{"compound": "Cd2InGaGe2N6", "space_group": "Pna21", "method": "DD-r2SCANH with spin-orbit coupling", "calculated bandgap energy [eV]": 2.28}
{"compound": "Ni3Cu2", "space_group": "R-3m", "method": "r2SCAN", "shear modulus [GPa]": 84, "modulus of elasticity [GPa]": 220}